a learned potential, which relaxed it where DFT didn't run on SrTeIF (space group P4/nmm) finished: volume V from ML-potential-only geometry optimization = 29.77 Å3/atom, ΔEf (MLIP-only relaxation) = -2.298 eV atom⁻¹, energy above the convex hull after relaxation with a machine-learned potential alone = 73 meV per atom
r²SCAN run on NaCu2Si (space group R-3m) finished: mean atomic volume = 18.4 Å3/atom
r²SCAN run on Ni2GaAl2Si (space group I-42d) finished: mean atomic volume = 14.2 Å3/atom
r²SCAN run on YHSe (space group P63/mmc) finished: r2SCAN electronic dielectric constant = 7.63
r²SCAN+rVV10 run on Cs3Zr4Se8 (space group R3m) finished: density ρ = 5.27 g/cm3, energy above the lowest-energy combination of other phases = 37 meV per atom, cohesion energy = 4.80 eV atom⁻¹, electronic density of states at the Fermi level N(EF) = 0.43 per eV per atom
HSE06+D3 run on β-tin monosulfide (space group Cmcm) finished: calculated electronic band gap = 0.32 eV [lab value: SnS (Pnma): band gap 1.1 eV]
PBEsol run on Zr6TcTe2 (space group P-62m) finished: intrinsic coherence length ξ0 = 34 nm, product λ⟨ω²⟩ of EPC constant and mean square phonon frequency = 199 meV², superconducting gap variation over the Fermi surface = 35 %, clean-limit London penetration depth = 81 nm, Allen–Dynes logarithmic average frequency = 13.3 meV, Jd (clean limit) = 46 MA/cm²
r²SCAN+rVV10 run on BaSn2S2 (space group P-3m1) finished: calculated electronic band gap = 0.00 eV
anisotropic Eliashberg theory in PBEsol run on TlCu2Se2 (space group I4/mmm) finished: superconducting transition temperature from anisotropic Eliashberg theory = 0.0 K
HSE06 run on KBaP (space group F-43m) finished: calculated electronic band gap = 1.76 eV
r²SCAN run on TeBr2F2 (space group Fmm2) finished: enthalpy of formation = -1.22 eV atom⁻¹
r²SCAN run on lucabindiite (KAs4O6Cl) finished: r2SCAN electronic dielectric constant = 3.53